Computed values

Task: estimate the RPA, on RPBE's structures result for the (101) surface of Pt4Cu3Ga (I4/mmm, no. 139) (sites: 2).
Answer: RPA adsorption energy of OH 0.13 eV

Q: What does RPA, on RPBE's structures give for the (101) surface of RhTl (P4/mmm, no. 123) (sites: 1)?
A: The RPA adsorption energy of OH is 0.52 eV.

Q: What does RPA, on RPBE's structures give for the (0001) surface of ScZrCu2As3 (R3m, no. 160) (sites: 2)?
A: The RPA adsorption energy of OH is 1.13 eV.

Q: What does RPA, on RPBE's structures give for the (0001) surface of ScTiCu2As3 (R3m, no. 160) (sites: 1)?
A: The RPA adsorption energy of OH is 0.62 eV.

Task: estimate the RPA, on RPBE's structures result for the (100) surface of RhBi2 (P-1, no. 2).
Answer: RPA adsorption energy of OH 0.92 eV, adsorption energy ΔE_ads of O at the random-phase approximation (RPA) level 2.04 eV and RPA adsorption energy of O relative to that of OH 1.12 eV

Q: What does RPA, on RPBE's structures give for the (010) surface of Ag2SnTe3 (Imm2, no. 44) (remark: relaxed again to a volume 10% larger than its try's)?
A: The RPA adsorption energy of OH is 1.25 eV.

Q: What does RPA, on RPBE's structures give for the (001) surface of RhAuZn (Pmma, no. 51) (sites: 1)?
A: The RPA adsorption energy of OH is 1.13 eV.

Q: What does RPA, on RPBE's structures give for the (001) surface of Ag3Au5In (C2/m, no. 12) (sites: 1)?
A: The RPA adsorption energy of OH is 0.54 eV.

Task: estimate the RPA, on RPBE's structures result for the (001) surface of NiAuGa (P4mm, no. 99) (sites: 1) (remark: relaxed again to a volume 8% larger than its try's).
Answer: RPA adsorption energy of OH 0.78 eV